Q: What does EAM (force field) give for Ni$_{2}$Cu(100) surface (C2/c, monoclinic) (9.5 Å film)?
A: The surface energy per unit area is 3.1 J m-2.

Q: What does GAM give for BaCdBiF(100) surface (P4/nmm, tetragonal) (6.9 Å film) (remark: doubtful: it includes the strain energy of another functional's geometry)?
A: The surface energy per unit area is 0.3 J m-2.

Q: What does EAM (force field) give for Ta$_{2}$Mo$_{3}$(110) surface (P4/mmm, tetragonal) (9.0 Å film)?
A: The surface energy per unit area is 2.2 J m-2.

Q: What does vdW-DF2 give for Sc$_{3}$GeTe$_{2}$(001) surface (Fddd, orthorhombic) (18.0 Å film) (remark: doubtful: it includes the strain energy of another functional's geometry)?
A: The surface energy per unit area is 1.1 J m-2.

Q: What does DFT-PBEsol give for the (001) surface of Ta4SiSe8 (F-43m) (15.5 Å film)?
A: The surface energy per unit area is 0.4 J m-2.

Q: What does vdW-DF3-opt2 give for the (010) orthorhombic ZnSrBaP2 surface (Cmc21) (8.3 Å film) (remark: doubtful: it includes the strain energy of another functional's geometry)?
A: The surface energy per unit area is 0.8 J m-2.

Q: What does HSEsol give for TaRuAu(110) surface (I4mm, tetragonal) (11.7 Å film) (remark: doubtful: it includes the strain energy of another functional's geometry)?
A: The surface energy per unit area is 2.4 J m-2.

Task: estimate the mBEEF result for Ta$_{2}$NbP(010) surface (Cmcm, orthorhombic) (4.8 Å film) (remark: doubtful: it includes the strain energy of another functional's geometry).
Answer: surface energy per unit area 2.6 J m-2

Q: What does rev-vdW-DF2 give for CuMoO$_{4}$(110) surface (Cmcm, orthorhombic) (9.6 Å film) (remark: doubtful: it includes the strain energy of another functional's geometry)?
A: The surface energy per unit area is 2.1 J m-2.

Q: What does HISS give for Mg$_{2}$HfGa$_{5}$(100) surface (I4/mmm, tetragonal) (6.0 Å film) (remark: doubtful: it includes the strain energy of another functional's geometry)?
A: The surface energy per unit area is 1.1 J m-2.

Q: What does MACE-MPA-0 (machine-learned potential) give for Ca$_{2}$Cu$_{3}$Zn(10-10) surface (P6$_{3}$/mmc, hexagonal) (4.6 Å film)?
A: The surface energy per unit area is 0.6 J m-2.

Q: What does optPBE-vdW give for La$_{2}$OSe$_{2}$(110) surface (Cmc2$_{1}$, orthorhombic) (8.0 Å film) (remark: doubtful: it includes the strain energy of another functional's geometry)?
A: The surface energy per unit area is 0.9 J m-2.

Task: estimate the SOGGA result for Pd$_{2}$NiF$_{8}$(100) surface (C2/m, monoclinic) (8.9 Å film) (remark: not the ground state; doubtful: it includes the strain energy of another functional's geometry).
Answer: surface energy per unit area 0.8 J m-2

Task: estimate the MS0 result for CuCN$_{2}$(100) surface (Cmcm, orthorhombic) (4.5 Å film) (remark: doubtful: it includes the strain energy of another functional's geometry).
Answer: surface energy per unit area 0.5 J m-2

Task: estimate the WC result for Cu$_{2}$SiSe$_{4}$(101) surface (I-42m, tetragonal) (14.2 Å film) (remark: doubtful: it includes the strain energy of another functional's geometry).
Answer: surface energy per unit area 0.4 J m-2

Task: estimate the DFT-PBEsol result for Pd$_{6}$Al$_{5}$(001) surface (Immm, orthorhombic) (6.4 Å film).
Answer: surface energy per unit area 1.4 J m-2

Task: estimate the SevenNet-0 (machine-learned potential) result for WPd$_{3}$(100) surface (Pmmn, orthorhombic) (9.0 Å film).
Answer: surface energy per unit area 2.0 J m-2

Task: estimate the PET-OMat-S (machine-learned potential) result for ordered Mg$_{0.4}$Cd$_{0.6}$S(100) surface (I-4m2, tetragonal) (8.2 Å film).
Answer: surface energy per unit area 0.4 J m-2

Q: What does DFT-r2SCAN give for TiGeN$_{2}$O(010) surface (Cc, monoclinic) (12.0 Å film)?
A: The surface energy per unit area is 1.5 J m-2.

Q: What does DFT-r2SCAN give for TaNb$_{2}$(001) surface (I4/mmm, tetragonal) (19.7 Å film)?
A: The surface energy per unit area is 2.4 J m-2.

Task: estimate the BEEF-vdW result for PtCoGe(11-20) surface (P3m1, trigonal) (8.1 Å film) (remark: doubtful: it includes the strain energy of another functional's geometry).
Answer: surface energy per unit area 1.1 J m-2

Q: What does DFT-PBEsol give for Ta$_{4}$Mo$_{3}$(0001) surface (R-3m, rhombohedral) (19.6 Å film)?
A: The surface energy per unit area is 3.1 J m-2.

Q: What does DFT (LDA) give for TiMo$_{8}$(100) surface (C2/m, monoclinic) (18.0 Å film) (remark: doubtful: it includes the strain energy of another functional's geometry)?
A: The surface energy per unit area is 3.6 J m-2.

Task: estimate the DFT-PBEsol result for Nb$_{5}$Pt$_{4}$Cu(110) surface (P4/mmm, tetragonal) (5.9 Å film).
Answer: surface energy per unit area 2.5 J m-2

Task: estimate the DFT-HSE06 result for ordered SrSe$_{0.8}$Te$_{0.2}$(001) surface (I4/m, tetragonal) (9.4 Å film).
Answer: surface energy per unit area 0.3 J m-2

Q: What does DFT-HSE06 give for the (11-20) surface of ScAu2Zn2Ga (P-3m1) (8.9 Å film) (remark: doubtful: it includes the strain energy of another functional's geometry)?
A: The surface energy per unit area is 0.9 J m-2.

Task: estimate the DFT-HSE06 result for the (100) surface of BaHAt (P4/nmm) (7.1 Å film).
Answer: surface energy per unit area 0.3 J m-2

Q: What does DFT-HSE06 give for the (110) surface of FePtCu2 (P4mm) (3.8 Å film) (remark: doubtful: it includes the strain energy of another functional's geometry)?
A: The surface energy per unit area is 1.7 J m-2.

Task: estimate the BLYP result for the (010) surface of Sc2IrCoGa4 (Amm2) (10.2 Å film) (remark: doubtful: it includes the strain energy of another functional's geometry).
Answer: surface energy per unit area 1.2 J m-2

Q: What does DFT-r2SCAN give for the (10-10) surface of AuCu2Sn3 (P-3m1) (10.9 Å film)?
A: The surface energy per unit area is 0.8 J m-2.

Q: What does N12 give for AgCuAl$_{2}$Te$_{4}$(100) surface (I-42m, tetragonal) (12.1 Å film) (remark: doubtful: it includes the strain energy of another functional's geometry)?
A: The surface energy per unit area is 0.6 J m-2.

Q: What does DFT-PBEsol give for the (11-20) rhombohedral NiPtCoSi3 surface (R3m) (7.4 Å film) (remark: doubtful: the cells may differ in a second way, such as a distortion that only some of them made, so their differences needn't come from the stated change)?
A: The surface energy per unit area is 1.8 J m-2.